formula	space group	system	method	remark	result
InZn₂Au₂(101) slab	I4/mmm, no. 139	10.7-Å-thick slab	DFT (r2SCAN)	-	γ_surf 0.8 J/m²
AlIn₂ScO₆	R3, no. 146	neutral In antisite on the Al site, 40 atoms per supercell, pure elements as reference	PET-OMat-S (machine-learned potential)	-	formation energy 3.9 eV
Pb₃SeTe₂	C2/c, no. 15	-	DFT (LDA)	-	theoretical VBM–CBM gap 0.5 eV
In3Al4P4Sb3	R3m	neutral Al vacancy (site 2 of 4), 42-atom cell, from the pure elements	DFT (PBEsol)	-	formation energy 0.7 eV
PdHf₂	Fd-3m, no. 227	neutral Pd self-interstitial, hafnium-rich, 24 atoms/cell	vdW-DF	doubtful: it includes the strain energy of another functional's geometry	formation energy 1.7 eV
LaBi2Sb2	Cmcm	(001) surface, 4.7 Å film	hybrid DFT (HSE06)	doubtful: it includes the strain energy of another functional's geometry	γ_surf 0.5 J/m²
chalcopyrite MgGeAs₂	-	Si atom occupying a Ge lattice site, 1-in-8 replacement	hybrid DFT (HSE06)	-	theoretical maximum gap around the Fermi energy 1.611 eV; theoretical energy of the lowest unoccupied state relative to the highest occupied state 1.611 eV
InGa2P2Sb	Imm2	Se substituting for P (next to 4 Ga), 1 in 10	hybrid DFT (HSE06)	doubtful: it includes the strain energy of another functional's geometry	substitution energy E_sub 0.5 eV
Ba2OFAt	C2/m	neutral Ba vacancy (3-fold site), 30-atom cell	DFT (r2SCAN)	-	net spin magnetisation per cell 1.997 Bohr magnetons; largest local magnetic moment (spin contribution) 0.442 Bohr magnetons
Zn₅Cd₂BeTe₈	R3m, no. 160	neutral Zn vacancy (site 3 of 5), 48 atoms per supercell, pure elements as reference	r2SCAN+rVV10	-	formation energy 2.5 eV
Bi₂Mg₆N	Fm-3m, no. 225	neutral Mg antisite on the Bi site, 36 atoms per supercell, pure elements as reference	WC	doubtful: it includes the strain energy of another functional's geometry	formation energy 0.9 eV
ZnNaKSe₂	-	thin film exposing the (001) face, thickness: approx. 8 Å, indexing: ordered cell, substitution: S for outermost Se	hybrid DFT (HSE06)	-	ionisation energy 5.2 eV
Ga₅InBAs₇	R3m, no. 160	Sn atom occupying an In lattice site, 1-in-4 replacement	N12	doubtful: it includes the strain energy of another functional's geometry	substitution energy E_sub 0.3 eV
Bi₂CuKS₄	P2₁, no. 4	Ca atom occupying a K lattice site, 1-in-4 replacement	hybrid DFT (HSE06)	-	theoretical maximum gap around the Fermi energy 1.167 eV; theoretical energy of the lowest unoccupied state relative to the highest occupied state 0.000 eV
V₅Sb₄(110) slab	I4/m, no. 87	20.7-Å-thick slab	hybrid DFT (HSE06)	-	electronic DOS in a window of about ±0.2 eV centered on the Fermi energy 0.460 states/eV per atom
FeMn₂Sr₃O₉	P3m1, no. 156	-	DFT (LDA)	-	electronic DOS in a window of about ±0.4 eV centered on the Fermi energy 0.390 states/eV per atom; spin polarization around the Fermi energy 26.86 %; largest local magnetic moment (spin contribution) 2.737 Bohr magnetons